Crystal; Space group; Case; Theory; Remark; Lowest plasmon excitation energy (polarization-averaged or polarized along the best-conducting direction) [eV]
Hf3C2N; P-3m1; -; r²SCAN, for the best-conducting or the mean polarisation; above a zero of ε1 at 1.86 eV that is too damped to count; 17.71
Ca3LaIr; Cmcm, #63; -; r²SCAN, for the best-conducting or the mean polarisation; above a zero of ε1 at 4.21 eV that is too damped to count; 9.78
Pt3S2; R-3m, #166; wavelength: 633, thickness: 10; r²SCAN, for the best-conducting or the mean polarisation; above a zero of ε1 at 3.42 eV that is too damped to count; 15.58
Sn2TaSe2; P6_3/mmc, #194; -; r²SCAN, for the best-conducting or the mean polarisation; above a zero of ε1 at 4.21 eV that is too damped to count; 18.34